| compound | symmetry | case | theory | remark | result |
|---|---|---|---|---|---|
| Fe2CuAl3 | P4/mmm | +1.5% uniaxial strain along [110], other dimensions held | TM | - | D(E) averaged from about 0.2 eV below to about 0.2 eV above EF 0.796 states/eV per atom; largest atomic spin magnetic moment 0.052 μB |
| CaB₂S₄ | Cccm | - | DFT-HSE06 | doubtful | hole effective mass mh* harmonically averaged over directions 0.612 m₀ |
| Mo₂H | C2/m | - | DFT-HSE06 | - | ΔEf 0.1 eV atom⁻¹ |
| KNaZrCl₆ | I4̄ | - | DFT (LDA) | - | conduction-band effective mass 1.86 m₀ |
| GaAsS4 | I-4 | at 3 GPa | HSE06+BSE | - | electron–hole binding energy of the lowest direct excitonic state 0.417 eV; refractive index at 589 nm including excitonic effects 2.776 |
| In3GaAs2Bi2 | Pmm2 | - | DFT-PBEsol | without LO-TO splitting | maximum zone-center phonon frequency (no LO-TO splitting) 205 cm⁻¹ |
| ordered In₀.₅Ga₀.₅P | Pmc2₁ | - | DFT-PBEsol | - | lowest zone-center optical phonon frequency (negative if imaginary) 52.34 cm⁻¹; direction-averaged lattice contribution to the thermal conductivity at room temperature 45.41 W/mK; lattice thermal conductivity (κxx + κyy + κzz)/3 at room temperature with one isotope per element 46.70 W/mK |
| AuCuAl₂O₄ | P6̄m2 | - | DFT-r2SCAN | - | ΔEf -2.2 eV atom⁻¹ |